Simulation summary

Ti3CuAl2 [P2/m, no. 10] by r2SCAN => lattice constant a 4.853 Å, lattice constant b 5.509 Å, lattice constant c 6.890 Å
Ca3Mg2In2, (001) film, about 10 Å thick (on the ordered crystal's own axes), with Sr for the outermost Ca by vdW-DF2 => density of states within about 0.2 eV of the Fermi level 0.726 states/eV per atom
Ru4Rh [P-3m1], (0001) surface, 21.3 Å film by HSE06 (remark: doubtful: it includes the strain energy of another functional's geometry) => surface energy 2.10 J/m²
Ir10CoAu [C2/m] by OFR2 => formation energy 0.16 eV per atom